Calculated properties

- wurtzite AlN (space group P63mc), As on Al's site, charge -3, spin 1/2, about C1 symmetry, nucleus: Al with 4 N at 1.81 to 1.90 Å, 3.22 Å from the atom with the most spin: DD-PBE0 on HSE06 geometries (remark: this charge is never the stable one) quadrupole coupling eQVzz/h of ²⁷Al -4.97 MHz, net spin on the atom (in its Voronoi cell) 0.007 electrons
- amorphous phase of In-Ga-Zn-O with 1:3:6 cation stoichiometry, O atom (bonded to 1 In, 1 Ga and 1 Zn; 1.61 Å from the defect) at interstitial H (charge +1; as a hydroxyl; nearest metals Ga at 2.4 Å, In at 2.6 Å, In at 2.6 Å, Zn at 2.7 Å and Zn at 2.9 Å): r²SCAN (remark: not checked against measurements; a learned potential made the glass; without the cell's charged background, about 0.2 eV higher per unit of positive charge; with the core hole its sign may differ) initial-state O 1s binding-energy shift (relative to its element's mean in the defect-free film) 0.46 eV, initial-state O 1s binding-energy shift (relative to the same atom without the defect) 0.47 eV
- O in-diffusion at Al/Sc-terminated Al3Sc(111), 10.3 oxygen adatoms per square nanometer (9 per cell), all left on the surface but the most weakly bound, which moves from its best surface site to its best buried site no deeper than 2.15 Å: r2SCAN+rVV10 + harmonic transition-state theory on rescaled rev-vdW-DF2 geometries and vibrations (remark: not checked against measurements; the layer reconstructs the surface, and other reconstructions may be lower) log10 of the rate constant in s⁻¹ (200 °C) -4.7, log10 of the rate constant in s⁻¹ (300 °C) -1.6, log10 of the rate constant in s⁻¹ (400 °C) 0.6
- amorphous In-Zn oxide (In:Zn = 1:2), O atom (bonded to 1 In and 3 Zn; 3.93 Å from the defect) at an O vacancy (charge 0; the missing O was bonded to 2 In and 3 Zn; nearest metals Zn at 2.0 Å, In at 2.0 Å, Zn at 2.1 Å, In at 2.2 Å and Zn at 2.5 Å): r²SCAN (remark: such values missed their lab check; a learned potential made the glass; it may ionize in a larger cell) quadrupole coupling C_Q of ¹⁷O 2.16 MHz, field-gradient asymmetry η 0.88
- isolated neutral Hf–Os diatomic system, projectile: Os, target: Hf at rest, energy: lab frame, scattering: classical, potential: repulsive part, state: lowest found: scalar-relativistic r2SCAN (remark: not checked against measurements) nuclear stopping cross section (at 207 eV) 509 eV Å², nuclear stopping cross section (at 620 eV) 1060 eV Å², nuclear stopping cross section (at 2066 eV) 2180 eV Å², nuclear stopping cross section (at 6197 eV) 3910 eV Å²
- tungsten trioxide (space group P2_1/c, #14), Ru atom occupying a W lattice site (Ru_W): DD-RSH-CAM (remark: less sure for a partly filled d or f shell; a charge may not be stable) transition level above valence band (+2/+1) 0.07 eV, transition level below conduction band (+2/+1) 3.82 eV
- the gas-phase dissociative electron attachment e⁻ + CHCl2Br → CCl2Br⁻ + H: PBE0-D3(BJ)//ωB97X-D3(BJ) (remark: not checked against measurements) thermochemical threshold energy at 0 K 1.81 eV
- gaseous TiCl3(NC4H8), name: trichloro(pyrrolidino)titanium: ωB97X-D3(BJ) zero-point energy 3.391 eV
- bare W(110) slab, reaction MoCl5 → MoCl4* + Cl* at a full inhibitor layer of butylamine (bound by BuNH2 → C4H10N* + ½ H2; 6.1 per nm²), 1.48 nm² periodic slab model: rev-vdW-DF2//r2SCAN+rVV10 (remark: not checked against measurements; the top may be a constrained point on the way into the layer) transition-state energy (relative to the separated reactants) 1.80 eV, shift of the transition-state energy by the inhibitor (inhibited less uninhibited surface, each at its best site) 7.94 eV
- amorphous Ga-Zn oxide (Ga:Zn = 1:1), Ga atom (neighbours O at 1.83, 1.84, 1.86 and 1.91 Å; nearest metal Zn at 3.05 Å; 2.6 Å from the defect) at interstitial H (charge 0; as H on metal; nearest metals Zn at 1.8 Å, Ga at 2.6 Å, Ga at 2.7 Å, Ga at 2.8 Å and Ga at 2.9 Å): HSE06 on r2SCAN geometries (remark: a learned potential made the glass; this form is never the stable one in HSE06) net s spin on the atom (in its PAW sphere) -0.002 electrons, net p spin on the atom (in its PAW sphere) -0.003 electrons, net d spin on the atom (in its PAW sphere) -0.001 electrons
- formation of SiH2ClSiCl3 from SiH2Cl2 and SiCl2 via gas-phase insertion: CCSD(T)//ωB97X-D3(BJ) (remark: the same calculation in ωB97M-V missed its lab check on activation energies) activation enthalpy at 298 K (from separated reactants, singlet path) 47.4 kJ/mol
- P in place of one Nb atom 0.7 Å below the Si-terminated NbSi2(10-12) surface, P relaxes off the site: RPBE on rescaled rev-vdW-DF2 geometries (remark: the same calculation in rev-vdW-DF2 missed its lab check on pure metals) substitution energy (P taken from gaseous PH3 minus 3/2 H2, Nb returned to solid Nb) 1.87 eV